Within r2SCAN+rVV10, C5H11NO2 (Pnma) is found to have a principal component of the electric field gradient at the nitrogen site of 0.059 ×10²¹ V/m², an asymmetry parameter of the electric field gradient at N of 0.06, a N quadrupolar coupling magnitude of 0.029 MHz and a frequency of the uppermost N NQR line of 0.022 MHz.

Within r2SCAN+U, Co3Sb(PO4)4 (Pm) is found to have an energy above hull (E_hull) of 78 meV per atom, a calculated density of 4.09 g/cm3 and an energy of formation including the spin-orbit interaction of -1.983 eV atom⁻¹.

BaCoCr2O8 (C2/m) was studied in r2SCAN+U shifted to the HSE06 gap, where its refractive index n (λ → ∞) equals 2.12, its high-frequency relative permittivity equals 4.48, its refractive index at 589 nm equals 2.25, its long-wavelength birefringence equals 0.059, its Δn(589 nm) equals 0.096 and its Abbe coefficient equals 10.

Within r²SCAN, Li2HfPd2 (I4/mmm) is found to have a PDOS(E_F) of hafnium 5d orbitals per eV per atom of Hf of 0.86 and a PDOS(E_F) of palladium 4d orbitals per eV per atom of Pd of 0.16.

Within r²SCAN, Li4MgCdSn2 (P-4m2) is found to have a Fermi-level DOS including spin-orbit effects of 0.02 per eV per atom.

Within r²SCAN, SrCuAl2 (R3m) is found to have a D(E_F) of 0.38 per eV per atom.

Within r2SCAN+U, Rb2NaNiF6 (I4/mmm) is found to have a number of electrons in occupied 4p states per Rb atom of 6.0, a centroid of the occupied Rb 4p PDOS (E_VBM = 0) of -7.65 eV, a number of electrons in occupied 3d states per Ni atom of 7.9, a centroid of the occupied Ni 3d PDOS (E_VBM = 0) of -3.24 eV, a number of electrons in occupied 2p states per F atom of 5.7 and a centroid of the occupied F 2p PDOS (E_VBM = 0) of -2.36 eV.

Ca3Mg2In9 (Immm) was studied in r²SCAN, where its bulk modulus B equals 44 GPa.